formula  symmetry  system  method  remark  net magnetic moment of the simulation cell (spin only) [Bohr magnetons]  largest local magnetic moment (spin contribution) [Bohr magnetons]
F₅H₂K₂MnO  P2₁/m  sulfur-on-oxygen substitution (SO), 1 in 4  r²SCAN  not the ground state  16  3.438